* In$_3$GaSe$_6$ (R3): r2SCAN meta-GGA (remark: without LO-TO splitting) top zone-centre optical mode 213 cm⁻¹
* CoAlSi (P2$_1$/m), at 9 GPa: DFT (PBEsol) (remark: without LO-TO splitting) top zone-centre optical mode 498 cm⁻¹